We ran r²SCAN+rVV10 on TlTaN2Br6 (I-4m2) and found that its ΔE_f is -0.83 eV atom⁻¹.
When BaPdSi2 (P4/nmm) is calculated with r2SCAN meta-GGA, the ΔE_f is -0.34 eV atom⁻¹.
When olivine NaMnPO4 is calculated with HSE06 hybrid DFT, the ΔE_f is -2.34 eV atom⁻¹.
When Sr2FeTaO6 (P21/c, no. 14) is calculated with r²SCAN+U, the max. atomic moment is 4.03 Bohr magnetons, the magnetisation μ_0M is 0.00 T and the energy of the lowest non-ferromagnetic order relative to the ferromagnetic state is -23 meV per magnetic atom.
We ran HSE06 hybrid DFT on Li2C2O4 (P21/c, no. 14) and found that its theoretical E_g (direct) is 5.25 eV.
When KCo2ScS4 (P-3m1, no. 164) is calculated with r2SCAN meta-GGA, the max. atomic moment is 2.29 Bohr magnetons, the magnetisation μ_0M is 0.00 T and the energy of the lowest non-ferromagnetic order relative to the ferromagnetic state is -87 meV per magnetic atom.
We ran r²SCAN+rVV10 on Rb2Mg(CO3)2 (R-3m, no. 166) and found that its ρ is 3.72 g/cm³, its formation energy ΔE_cp relative to the most competing phases is 6 meV/atom and its crystal binding energy relative to isolated atoms is 5.35 eV atom⁻¹.
We ran r2SCAN meta-GGA on Zn2(NH2)N (C2, no. 5) and found that its volume per atom is 10.8 Å3/atom.